formula & case & functional & remark & preferred charge state for a Fermi level at the valence band top of amorphous ZrO$_2$ [e] & q at E$_F$ = E$_{CBM}$ of amorphous ZrO$_2$ [e] \\
\hline
interstitial O near the interface of amorphous ZrO2 on amorphous Al2O3 & 3.2 Å into the amorphous ZrO2 from interface 2, bonded to 2 O at charge +2, bonded to 3 Zr at charge -2 & r²SCAN & one site in one model; shallow levels aren't counted; its depth differs with its charge & 2 & -2 \\